1. splitting of CH3C(CH2)(CH3)N* into CH3C(CH3)N* and CH2* on the Mo3Si(110) surface with silicon as the outermost layer: harmonic transition-state theory on r2SCAN+rVV10//rev-vdW-DF2 (remark: the same calculation in rev-vdW-DF2 missed its lab check on barriers) log10 of the forward rate constant in s⁻¹ at 200 °C -1.2, log10 of the forward rate constant in s⁻¹ at 300 °C 1.3, log10 of the forward rate constant in s⁻¹ at 400 °C 3.1, common logarithm of the rate constant of the back reaction in s⁻¹ per site, at 300 °C and unit coverages 3.7
2. surface reaction CH2CCH(a) → CH2(a) + CHC(a) on Si-terminated MnP-structured RhSi(011) (axes b < a < c): harmonic transition-state theory on optB88-vdW//rev-vdW-DF2 (remark: the same calculation in rev-vdW-DF2 missed its lab check on barriers) log10 of the forward rate constant in s⁻¹ at 200 °C -2.0, log10 of the forward rate constant in s⁻¹ at 300 °C 0.7, log10 of the forward rate constant in s⁻¹ at 400 °C 2.6, common logarithm of the rate constant of the back reaction in s⁻¹ per site, at 300 °C and unit coverages 5.9
3. AlHI(a) → AlH(a) + I(a) on the Cu(111) facet: harmonic transition-state theory on rev-vdW-DF2 (remark: this method missed its lab check on barriers; an adsorbate has partly split) log10 of the forward rate constant in s⁻¹ at 200 °C 12.0, log10 of the forward rate constant in s⁻¹ at 300 °C 12.0, log10 of the forward rate constant in s⁻¹ at 400 °C 12.1
4. CHCCH* dissociation to CHCC* + H* on the CoSi2(110) surface exposing both Co and Si: harmonic transition-state theory on RPBE//rev-vdW-DF2 log10 of the forward rate constant in s⁻¹ at 200 °C 4.2, log10 of the forward rate constant in s⁻¹ at 300 °C 5.8, log10 of the forward rate constant in s⁻¹ at 400 °C 7.0, common logarithm of the rate constant of the back reaction in s⁻¹ per site, at 300 °C and unit coverages 7.5
5. formation of MoO(H2O)(NH)* from MoO(NH2)(OH)* on the Mo/N-terminated (001) surface of β-Mo2N: harmonic transition-state theory on optB88-vdW//rev-vdW-DF2 (remark: the same calculation in rev-vdW-DF2 missed its lab check on barriers) log10 of the forward rate constant in s⁻¹ at 200 °C 0.7, log10 of the forward rate constant in s⁻¹ at 300 °C 3.0, log10 of the forward rate constant in s⁻¹ at 400 °C 4.6, log10 kr (s⁻¹) for the reverse reaction at 300 °C 8.5
6. CH3Cl* -> CH3* + Cl* on γ-TiAl(110) with Al termination: harmonic transition-state theory on RPBE//rev-vdW-DF2 (remark: may include the slab's own magnetism; the program warned about an electronic state) log10 of the forward rate constant in s⁻¹ at 200 °C 3.5, log10 of the forward rate constant in s⁻¹ at 300 °C 5.1, log10 of the forward rate constant in s⁻¹ at 400 °C 6.2, common logarithm of the rate constant of the back reaction in s⁻¹ per site, at 300 °C and unit coverages -5.8, base-10 logarithm of the reactive sticking coefficient at 300 °C -10.0
7. the reaction MoF5* → MoF4* + F* on Si-terminated tetragonal MoSi2(112): harmonic transition-state theory on optB88-vdW//rev-vdW-DF2 (remark: the same calculation in rev-vdW-DF2 missed its lab check on barriers; further bonds break past the saddle) log10 of the forward rate constant in s⁻¹ at 200 °C 10.9, log10 of the forward rate constant in s⁻¹ at 300 °C 11.2, log10 of the forward rate constant in s⁻¹ at 400 °C 11.4, common logarithm of the rate constant of the back reaction in s⁻¹ per site, at 300 °C and unit coverages 2.5, base-10 logarithm of the reactive sticking coefficient at 300 °C 0.0
8. the reaction cyclo[C(CHCH2)CCCHCH]* + O* → cyclo[C(CHCH)CCCHCH]* + OH* on Ru(10-15): harmonic transition-state theory on r2SCAN+rVV10//rev-vdW-DF2 (remark: the same calculation in rev-vdW-DF2 missed its lab check on barriers) log10 of the forward rate constant in s⁻¹ at 200 °C, per site at unit coverages -0.4, log10 of the forward rate constant in s⁻¹ at 300 °C, per site at unit coverages 1.8, log10 of the forward rate constant in s⁻¹ at 400 °C, per site at unit coverages 3.4, common logarithm of the rate constant of the back reaction in s⁻¹ per site, at 300 °C and unit coverages 2.5
9. the reaction H2* + Cl* → HCl* + H* on Al/Sc-terminated Al3Sc(111): harmonic transition-state theory on RPBE//rev-vdW-DF2 log10 of the forward rate constant in s⁻¹ at 200 °C, per site at unit coverages 0.0, log10 of the forward rate constant in s⁻¹ at 300 °C, per site at unit coverages 2.1, log10 of the forward rate constant in s⁻¹ at 400 °C, per site at unit coverages 3.6, common logarithm of the rate constant of the back reaction in s⁻¹ per site, at 300 °C and unit coverages 10.7
10. Al(CH3CH(CH2)CH3)3I* → Al(CH3CH(CH2)CH3)2I* + CH3CH(CH2)CH3* on the Al-terminated Al3Ta(110) surface: harmonic transition-state theory on RPBE//rev-vdW-DF2 (remark: only an estimate, as no saddle converged) log10 of the forward rate constant in s⁻¹ at 200 °C 4.1, log10 of the forward rate constant in s⁻¹ at 300 °C 5.4, log10 of the forward rate constant in s⁻¹ at 400 °C 6.4, common logarithm of the rate constant of the back reaction in s⁻¹ per site, at 300 °C and unit coverages 3.5
11. reaction Mo(EtCp)* + O* → Mo* + cyclo[C(CH2CH3)(O)CHCHCHCH]* on Mo(110): harmonic transition-state theory on r2SCAN+rVV10//rev-vdW-DF2 (remark: the same calculation in rev-vdW-DF2 missed its lab check on barriers; a lower path, on which other bonds change too, may exist) log10 of the forward rate constant in s⁻¹ at 200 °C, per site at unit coverages -17.4, log10 of the forward rate constant in s⁻¹ at 300 °C, per site at unit coverages -12.0, log10 of the forward rate constant in s⁻¹ at 400 °C, per site at unit coverages -8.2, common logarithm of the rate constant of the back reaction in s⁻¹ per site, at 300 °C and unit coverages 3.4
12. the reaction CHC* → C2* + H* on Si-terminated TiSi(210) (axes b < c < a): harmonic transition-state theory on optB88-vdW//rev-vdW-DF2 (remark: the same calculation in rev-vdW-DF2 missed its lab check on barriers) log10 of the forward rate constant in s⁻¹ at 200 °C 1.8, log10 of the forward rate constant in s⁻¹ at 300 °C 3.8, log10 of the forward rate constant in s⁻¹ at 400 °C 5.2, common logarithm of the rate constant of the back reaction in s⁻¹ per site, at 300 °C and unit coverages 7.2
13. the reaction CH2OH* → CH2* + OH* on Si-terminated NbSi2(10-12): harmonic transition-state theory on rev-vdW-DF2 (remark: this method missed its lab check on barriers) log10 of the forward rate constant in s⁻¹ at 200 °C 5.7, log10 of the forward rate constant in s⁻¹ at 300 °C 7.1, log10 of the forward rate constant in s⁻¹ at 400 °C 8.0, common logarithm of the rate constant of the back reaction in s⁻¹ per site, at 300 °C and unit coverages -6.3
14. reaction RhCp(CO)2* → Rh(CO)2* + (Cp)* on Rh(111) precovered with 1.3 (Cp) per nm², simulation cell of 1.57 nm² in the surface plane: harmonic transition-state theory on rev-vdW-DF2 (remark: this method missed its lab check on clean surfaces' barriers; it may split as it lands; DFT didn't follow the whole path; may be too fast, as any rise to the separated fragments isn't counted) log10 of the forward rate constant in s⁻¹ at 200 °C 7.3, log10 of the forward rate constant in s⁻¹ at 300 °C 8.2, log10 of the forward rate constant in s⁻¹ at 400 °C 8.9
15. splitting of CHCHCHCCH* into CHCHCH* and CHC* on the NiSi2(111) surface with silicon as the outermost layer: harmonic transition-state theory on RPBE//rev-vdW-DF2 log10 of the forward rate constant in s⁻¹ at 200 °C 2.0, log10 of the forward rate constant in s⁻¹ at 300 °C 4.0, log10 of the forward rate constant in s⁻¹ at 400 °C 5.5, common logarithm of the rate constant of the back reaction in s⁻¹ per site, at 300 °C and unit coverages 8.4
16. SiH3Cl* → SiH3* + Cl* on the Ni/Si-terminated NiSi(010) surface (lattice parameters b < a < c): harmonic transition-state theory on r2SCAN+rVV10//rev-vdW-DF2 (remark: the same calculation in rev-vdW-DF2 missed its lab check on barriers) log10 of the forward rate constant in s⁻¹ at 200 °C 10.6, log10 of the forward rate constant in s⁻¹ at 300 °C 10.9, log10 of the forward rate constant in s⁻¹ at 400 °C 11.2, base-10 logarithm of the reactive sticking coefficient at 300 °C 0.0